DFT results

formula  functional  remark  P interstitial/interstitialcy migration energy, [001] direction [eV]  P interstitial/interstitialcy migration energy, [1-30] direction [eV]
diffusive transport of phosphorus along the Σ5[001](310) symmetric tilt GB in molybdenum (bcc)  PBEsol  the same calculation in r2SCAN missed its lab check  1.66  1.66